monoclinic hafnia, Hf-site Mn, charge -1, spin 2, about C1 symmetry, nucleus: O with 2 Hf at 1.99 to 2.06 Å and 1 Mn at 2.15 Å, 2.15 Å from the atom with the most spin by HSE06 hybrid DFT => ¹⁷O Fermi contact term -13.5 MHz, ¹⁷O axial hyperfine parameter b with A∥ = a + 2b -1.98 MHz, ¹⁷O quadrupolar coupling constant C_Q -1.09 MHz, asymmetry parameter of the electric-field-gradient (EFG) tensor 0.65, spin density integrated over the atom's Voronoi cell 0.063 electrons, s-orbital spin population in the atom's PAW sphere 0.006 electrons
α-quartz silicon dioxide [P3221], Ir at an interstitial site, charge +1, spin 1, about C2 symmetry, nucleus: O with 2 Si at 1.66 to 1.67 Å and 1 Ir at 2.08 Å, 2.08 Å from the atom with the most spin, mean of 2 alike by PBEsol on HSE06 geometries => ¹⁷O Fermi contact term -0.39 MHz, ¹⁷O axial hyperfine parameter b with A∥ = a + 2b -1.06 MHz, ¹⁷O quadrupolar coupling constant C_Q 5.81 MHz, spin density integrated over the atom's Voronoi cell 0.014 electrons